Calculated properties

We ran DFT (PBEsol) on GaInLi<sub>3</sub> in R3m (remark: doubtful: it includes the strain energy of another functional's geometry) and found that its formation energy per atom is -0.3 eV per atom.

When SiGe in Pm is calculated with r2SCAN meta-GGA (remark: doubtful: it includes the strain energy of another functional's geometry), the formation energy per atom is 0.0 eV per atom.

We ran DFT (PBEsol) on ScInGaN3 in P21/m (remark: doubtful: it includes the strain energy of another functional's geometry) and found that its formation energy per atom is -0.9 eV per atom.

When Al<sub>5</sub>CuNiPt<sub>2</sub> in P3m1 is calculated with MACE-MPA-0 (machine-learned potential), the formation energy per atom is -0.5 eV per atom.

When CdHgZn2Se3S in Pm is calculated with DFT-LDA, the formation energy per atom is -0.5 eV per atom.

We ran DFT (PBEsol) on CuAu<sub>2</sub> in P-3m1 and found that its formation energy per atom is 0.0 eV per atom.

We ran PET-OMAD-S (machine-learned potential) on Al<sub>3</sub>CuPt in P3m1 and found that its formation energy per atom is -0.6 eV per atom.

When Nb<sub>3</sub>Na<sub>2</sub>KS<sub>9</sub> in P3m1 is calculated with DFT (PBEsol) (remark: doubtful: it includes the strain energy of another functional's geometry), the formation energy per atom is -0.9 eV per atom.

When Sc2InGaO6 in R3 is calculated with MACE-MPA-0 (machine-learned potential), the formation energy per atom is -2.7 eV per atom.

When HfZrTiGeO8 in I-4 is calculated with DFT-LDA (remark: doubtful: it includes the strain energy of another functional's geometry), the formation energy per atom is -3.3 eV per atom.

When Al<sub>2</sub>Ga<sub>3</sub>P<sub>5</sub> in Cm is calculated with DFT (PBE) (remark: doubtful: it includes the strain energy of another functional's geometry), the formation energy per atom is -0.5 eV per atom.

When Rh<sub>4</sub>MgCaO<sub>8</sub> in F-43m is calculated with SevenNet-0 (machine-learned potential), the formation energy per atom is -1.3 eV per atom.